compound  space group  case  functional  work of adhesion to Pt(111) by r2SCAN [J/m²]  wetting ratio with Pt(111) by r2SCAN  energy of the interface with Pt(111) by r2SCAN [J/m²]
Co2Ga2Ge  P-3m1  partner: Pt(111)  r2SCAN meta-GGA  3.32  0.97  -0.14